Simulation summary

formula	space group	system	theory	D(E) averaged from about 0.2 eV below to about 0.2 eV above EF [states/eV per atom]
rhombohedral AlInCTe	R3m	(11-20) face, 5.3-Å-thick slab	PBE+D4	0.604